First-principles data

crystal; symmetry; method; result
MnZn2O3; Cm; PBEsol; "crystallographic density Dx 5.353 g/cc; ⟨dNN⟩ 1.977 Å; lattice parameter along the a axis 5.641 Å; unit cell dimension b 9.750 Å; c lattice constant 3.201 Å; lattice angle β of the conventional cell 124.6 deg"
FePt3Co2; Pmmm; PBE; "crystallographic density Dx 15.37 g/cc; ⟨dNN⟩ 2.666 Å; lattice parameter along the a axis 2.700 Å; unit cell dimension b 3.737 Å; c lattice constant 16.25 Å; average nearest-neighbor distance at the 12-coordinate Co site 2.677 Å"